{"formula": "Ru₃As₇P₅", "sg": "P1", "xc": "LDA", "remark": "doubtful: it includes the strain energy of another functional's geometry", "energy of mixing ΔE_mix (reference states: RuP₄ and RuAs₄, both in space group P-1) [meV/atom]": 33.75}